Task: estimate the PET-OMat-S (machine-learned potential) result for Ca substituting for Sc in ScIn3O6 in R3 (1 in 4).
Answer: substitutional energy 3.0 eV